DFT results

Task: estimate the r²SCAN result for an O atom (bonded to 3 In and 1 Zn; 2.57 Å from the defect) at an O vacancy (charge +2; the missing O was bonded to 1 In, 1 Ga and 2 Zn; nearest metals Zn at 1.6 Å, In at 2.3 Å, Zn at 2.3 Å, Ga at 2.7 Å and In at 3.4 Å) in melt-quenched amorphous InGaZnO4 (quench rate 270 K/ps) (remark: such values missed their lab check; a learned potential made the glass).
Answer: quadrupole coupling C_Q of ¹⁷O 2.64 MHz and field-gradient asymmetry η 0.61